## oxygen interstitial defect in a-In-Zn-O, In/Zn = 5/1, at a site where it relaxes in charge state 0 to a peroxide ion, with O–In bonds of 2.19, 2.20 and 2.64 Å on one O and 2.13 and 2.29 Å on the other
HISS results
remark: a learned potential made the glass; not checked against measurements, and a related check on crystals missed; one site in one model; includes a lasting rearrangement of the glass
transition level below conduction band (0/-2): 0.96 eV
transition level above valence band (0/-2): 1.84 eV

## adsorbate-free Cu (111) facet, C atom (in C6H14N; bonded to 3 H and C; one of 4 alike) of the adsorbed product of the step SiH3(NiPr2) → SiH3* + NiPr2*, surface coverage 1.14 nm⁻²
r²SCAN+rVV10 results
remark: the product may have lower forms
shortest bond length C-H: 1.09 Å
longest bond length C-H: 1.10 Å
bond length C-C: 1.53 Å
height above the adsorbate-free surface's top heavy atom: 3.1 Å

## diamond cubic silicon (Fd-3m), pair made of a Li interstitial and a substitutional Pt impurity, charge -1, spin 1, about Cs symmetry, nucleus: Si with 4 Si at 2.35 to 2.37 Å, 3.7 Å from the atom with the most spin, mean of 2 alike
DFT-HSE06 results
remark: the ground state is unsure; sensitive to the k-mesh; rough, as it's sensitive to the k-mesh; the isotropic part lacks core polarization
principal ²⁹Si hyperfine value (smallest in size): -17.5 MHz
principal ²⁹Si hyperfine value (middle in size): -18.3 MHz
principal ²⁹Si hyperfine value (largest in size): -24.0 MHz

## GaN, layered hexagonal, buckling suppressed by constraint, cation-site dopants Ca (8.33%) and Ti (8.33%), epitaxial constraint: wurtzite-phase (0001), biaxial strain +2%, single quasirandom configuration, Ga40Ca4Ti4N48
r²SCAN+rVV10 results
remark: the same calculation in HSE06 missed its lab check
theoretical band gap (counting any defect levels): 1.81 eV

## amorphous 3:1:2 indium-gallium-zinc oxide, Zn atom (bonded to 4 O; to 5 O without the defect; 2.72 Å from the defect) at interstitial H (charge -1; as a hydroxyl; nearest metals In at 2.5 Å, In at 2.6 Å, Zn at 2.6 Å, Zn at 2.7 Å and Zn at 2.7 Å)
DFT-r2SCAN results
remark: such values missed their lab check; a learned potential made the glass; metals trap two of the electrons, and in HSE06 such forms are almost never as stable as charge +1; includes a lasting rearrangement of the glass
quadrupole coupling C_Q of ⁶⁷Zn: 17.5 MHz
field-gradient asymmetry η: 0.81

## β-Si3N4(0001) with surface densities of 6.0 nm⁻² for NH2 and 6.0 nm⁻² for NH, band of the symmetric N-H stretch of NH2 bonded to Si (one mode per cell) at the reacting site before the step N-HfCl3* + N2H4 → N-HfCl2(NHNH2)* + HCl (earlier: HfCl4 binds at N-H and loses Cl as HCl), cell area 1.5 nm²
r²SCAN+rVV10 results
remark: not checked against measurements
infrared intensity (per cell, field normal to the surface): 3.0 km/mol

## In2S3/In2S3 bilayer with α-In2Se3-type layers, octahedral sides outward and stacking sequence AcBbA BcCaB, biaxial strain of -2%, stacking sequence read from the bottom up, capital letters denote anions
rev-vdW-DF2 with spin-orbit coupling results
remark: not checked against measurements; a layer's own planes slip at some shifts, so it may keep its form only by symmetry
mean electrostatic potential at the upper layer's atoms minus the lower's: -0.6 mV

## amorphous In-Ga oxide (In:Ga = 1:5), O atom (neighbours Ga at 1.83 Å (which has 4 O), Ga at 1.84 Å (4 O), Ga at 1.95 Å (5 O)), defect-free, quenched sample 7
LAK ΔSCF on r²SCAN geometries results
remark: not checked against measurements; a learned potential made the glass
core-level O 1s binding-energy shift (relative to its element's mean in the defect-free film): 0.49 eV

## amorphous HfO2 surface at a coverage of 6.7 OH per nm², surface Hf atom (bonded to 6 O, and to Cl of the adsorbate; 1.4 Å below the adsorbate-free surface's top heavy atom) beside intact adsorbed NbCl5, surface coverage 0.84 nm⁻²
HSE06 ΔSCF on r²SCAN+rVV10 geometries results
remark: its lab check passed, but had no case like this; one small patch, and a learned potential made the glass; its calibration, in a metal, may not carry over; a bond of the surface opens; less sure for a transition metal in a compound
core-level Hf 4f7/2 binding energy (from the vacuum level of the adsorbate-free surface, calibrated to one measured line): 21.32 eV

## reaction Ru(C2H5)Cp(CO)2* → Ru(cyclo[CCHCHCHCH])(C2H5)(CO)2* + H* on Ru(0001) precovered with 10.1 O per nm², surface cell area 1.59 nm²
harmonic transition-state theory on rev-vdW-DF2 results
remark: this method missed its lab check on clean surfaces' barriers; may be too fast, as any rise to the separated fragments isn't counted
log10 of the forward rate constant in s⁻¹ (200 °C): 3.3
log10 of the forward rate constant in s⁻¹ (300 °C): 5.4
log10 of the forward rate constant in s⁻¹ (400 °C): 6.9

## ordered Hf0.5Zr0.5O2 (Pc), pair made of a N-for-O substitution and a Ga-for-Hf substitution, polar orthorhombic phase, alternating Hf/Zr (001) layers, charge state +3, S = 1/2, O site coordinated by 1 Hf and 2 Zr (average distance 2.11 Å), approximately C1 symmetry
DFT-HSE06 results
net spin on all the Ga atoms: 0.02 electrons
net spin on all the Hf atoms: 0.01 electrons
net spin on all the N atoms: 0.54 electrons
net spin on all the O atoms: 0.41 electrons
net spin on all the Zr atoms: 0.01 electrons

## zircon-type hafnium silicate, vanadium-for-Hf substitution, net magnetization 2 μB (q = -1), 3 μB (q = -2)
DFT-HSE06 results
transition level above valence band (-1/-2): 5.16 eV
transition level below conduction band (-1/-2): 2.08 eV

## amorphous 5:1:6 indium-gallium-zinc oxide, O atom (bonded to 2 In and 2 Zn at 2.00 to 2.10 Å), melt-quench model no. 5, without defects
LAK on r²SCAN geometries results
remark: such values missed their lab check; a learned potential made the glass
quadrupole coupling C_Q of ¹⁷O: 2.90 MHz

## AlH(CH3)Cl adsorbed on Al/Cu-terminated θ-CuAl2(101)
rev-vdW-DF2 results
Al-Cl bond length within the adsorbate: 2.32 Å
Al-H bond length within the adsorbate: 1.75 Å

## intermediate in the aqueous oxidation of the Si-H bond of Si(OH)3-H by H2O2 with F⁻, 3 further explicit waters, etchant at 1 mol/L, its parts already together, multistep oxidation; at this point: adduct
B3LYP-D4/C-PCM results
Si-H distance (bond to the leaving group): 1.489 Å

## sulfur at the coincidence-lattice interface between Ru(0001) and the O-terminated (0001) face of α-quartz SiO2, most favorable segregation site, 1 solute per 0.82 nm², supercell with 13:4 surface cells, rotation angle 13.9°, in-plane strains in SiO2 of -0.9% and -0.9%
DFT-r2SCAN results
remark: an idealized interface, with no sites tried inside the SiO2
shortest S-Ru distance from the solute: 2.33 Å
shortest S-O distance from the solute: 3.15 Å
Bader charge of the S solute: -0.54 e
Voronoi volume of the S solute: 15.6 Å³

## an extra Ar atom in amorphous Ta36Si14N50, in one cell, at the most stable site, with nearby atoms N 2.55, N 2.57, N 2.80, N 2.81, Si 2.82, N 2.85, Si 2.89, Ta 3.05, Ta 3.14, Ta 3.25, Ta 3.41, Ta 3.55, Ta 3.74, Ta 3.88 Å away, without zero-point energy
DFT-r2SCAN results
remark: not checked against measurements; a learned potential made the glass
solution energy at the most stable site (per atom, from Ar gas): 3.21 eV

## ZrB2 (zirconium diboride) (P6/mmm), Ta-for-Zr substitution
RPBE on r²SCAN geometries results
remark: not checked against measurements; may not be converged with the cell's size
solution energy (against bulk Ta and bulk Zr): 0.90 eV

## rutile (titanium dioxide), Tc-for-Ti substitution, net magnetization 1 μB (q = +2), 2 μB (q = +1)
HISS results
remark: depends on the cell's size; this method missed its lab check
transition level above valence band (+2/+1): 1.51 eV
transition level below conduction band (+2/+1): 2.65 eV

## tetragonal rutile tin dioxide, Os-for-Sn substitution, charge +1, spin 3/2, about D2h symmetry, nucleus: Os with 6 O at 1.96 to 1.98 Å, part of the defect and with the most spin
r²SCAN on HSE06 geometries results
remark: transition-metal guests' couplings missed their lab check; the orbital term is left out, and may be large; the isotropic part lacks core polarization; in a test radical the isotropic part was over 25% off the all-electron value
axial ¹⁸⁹Os hyperfine coupling b (A∥ = a + 2b): 1.68 MHz

## MgO(100) surface without adsorbates, reaction WF6 → WF5* + F* (dissociative adsorption), 1.41 nm² surface cell
r²SCAN+rVV10 results
remark: not checked against measurements
adsorption energy before reaction (negative if bound): -2.30 eV
reaction energy (from the separated reactants to the product): -3.24 eV
reaction energy (from the separated reactants to the product, at the best site found): -3.71 eV

## MgCl2(10-14), ligand transfer Cl* + Hacnac → acnac* + HCl (acnac = 4-iminopent-2-en-2-olate), which hands acnac to a top Mg atom (originally bonded to 5 Cl), 1.56 nm² cell
rev-vdW-DF2//r²SCAN+rVV10 results
remark: r2SCAN+rVV10 missed its lab check on barriers
activation barrier (from the adsorbed state): 1.67 eV
transition-state energy (relative to the separated reactants): 0.29 eV
reverse barrier (from the adsorbed products): 0.12 eV

## bare h-La2O3(0001), Mo atom (bonded to 6 C) of intact adsorbed Mo(CO)6, surface coverage 0.83 nm⁻²
HSE06 ΔSCF on r²SCAN+rVV10 geometries results
remark: not checked against measurements; a bond of the surface opens; a little less sure, as it converged slowly; less sure for a transition metal in a compound
core-level Mo 3d5/2 binding-energy shift (relative to Mo bonded to 6 C in gaseous hexacarbonylmolybdenum): -2.08 eV

## gaseous Hf(NH2)(NMe2)3, name: amidotris(dimethylamido)hafnium
binary-encounter-Bethe (BEB) theory on G0W0 levels//ωB97X-D3(BJ) results
remark: not checked against measurements
electron-impact ionization rate coefficient (Maxwellian electrons, kT = 2 eV): 1.6e-15 m³/s
electron-impact ionization rate coefficient (Maxwellian electrons, kT = 3 eV): 9.9e-15 m³/s
electron-impact ionization rate coefficient (Maxwellian electrons, kT = 5 eV): 5.4e-14 m³/s
electron-impact ionization rate coefficient (Maxwellian electrons, kT = 10 eV): 2.6e-13 m³/s

## amorphous ternary oxide containing gallium and zinc in a mole ratio of 1 to 5, hydroxyl's O at interstitial H (charge -1; with two electrons trapped on metals)
LAK on r²SCAN geometries results
remark: such values missed their lab check; a learned potential made the glass; some sites may ionize in a larger cell; most sites include a lasting rearrangement of the glass; most sites are probably less stable than at charge +1
size of the quadrupole coupling C_Q of ¹⁷O (mean over 30 sites): 5.55 MHz
size of the quadrupole coupling C_Q of ¹⁷O (lowest of 30 sites): 2.81 MHz
size of the quadrupole coupling C_Q of ¹⁷O (highest of 30 sites): 7.58 MHz
scatter (1σ) of the size of the quadrupole coupling C_Q of ¹⁷O (over 30 sites): 1.12 MHz
size of the quadrupole coupling C_Q of ¹⁷O (mean over the 5 sites where it's bonded to 1 Ga and 1 Zn): 6.11 MHz
size of the quadrupole coupling C_Q of ¹⁷O (mean over the 3 sites where it's bonded to 1 Ga and 2 Zn): 5.61 MHz

## O_i point defect near the interface of a-HfO2 on a-In3GaZn2O8, distance to interface 1 = 5.1 Å, in a-HfO2, local coordination 3 Hf + 1 O at q = +2, 3 Hf at q = -2
TASK results
remark: one site in one model; one charge is only metastable; the defect moves or rebonds away from this site; a charge may be bound only by the small cell; the same calculation in HSE06 missed its lab check
transition level above valence band of amorphous In3GaZn2O8 (+2/+1): -1.41 eV
transition level above valence band of amorphous In3GaZn2O8 (+1/0): -1.26 eV

## atomic I adsorbed on Si-terminated IrSi(011) (axes b < a < c) precovered with 8.3 I per nm², 1.57 nm² cell
rev-vdW-DF2 results
remark: this method missed its lab check on clean surfaces; the layer rearranges into a higher form than its reference, and a lower one may exist
adsorption energy (negative if bound): -1.25 eV
change in adsorption energy from the clean surface (positive if weaker): 1.31 eV

## tungsten at the (001) twist boundary (Σ5) of fcc iridium, on Ir sites, solute coverage 2.71 atoms/nm²
PBEsol + SOC + Landauer transport results
remark: the same calculation in r2SCAN missed its lab check on pure metals' clean boundaries; may not be converged
specific resistance added to the clean boundary's: 0.123 fΩ m²
specific resistance: 0.735 fΩ m²
mean electron reflection probability: 58.5 %
Landauer conductance per area: 0.7971 ×10¹⁵ S/m²

## first transition state of In-As bond breaking in the aqueous etching of InAs by HF (modeled with the In(OH)2(H2O)-AsH2 cluster), 2 further explicit waters, etchant at 1 mol/L, a path on which the metal first binds the new group; at this point: In-F forms
B3LYP-D4/C-PCM results
In-As distance (bond to the leaving group): 2.580 Å
magnitude of the imaginary frequency: 104 cm-1
In-F distance (forming bond): 2.631 Å
angle between the forming bond and the bond to the leaving group: 87 degrees

## O vacancy with added F near the Al2O3/GaN(0001) interface, interface 1 between GaN (Ga face, (0001)) and amorphous Al2O3, 2.7 Å into the Al2O3
DFT-HSE06 results
remark: one site in one model; includes a wider rearrangement of the stack; a lower structure may be missing; not checked against measurements
passivation reaction energy (negative if exothermic) exchanging atoms with F2 molecules (Fermi level at mid-gap of GaN): -3.17 eV
passivation reaction energy (negative if exothermic) from HF, releasing 1/2 H2 (Fermi level at mid-gap of GaN): -0.27 eV

## alpha-Al2O3 (R-3c), interstitial Fe, charge +1, 3 unpaired electrons
DFT-HSE06 results
on-site force constant of Fe (softest direction): 16.1 eV/Å²
on-site force constant of Fe (intermediate direction): 16.5 eV/Å²
on-site force constant of Fe (stiffest direction): 25.7 eV/Å²

## [Ti(H2O)6]³⁺(aq) + SO4²⁻(aq) ⇌ [Ti(SO4)(H2O)5]⁺(aq) + H2O, ligand, in any protonation state: sulfate
r²SCAN-D4/SMD//B3LYP-D4 with no outer waters results
remark: the same calculation in ωB97M-V/SMD missed its lab check; the method's mean absolute error on like measurements is 10.1 log units
log10 of the binding constant at 25 °C: 19.4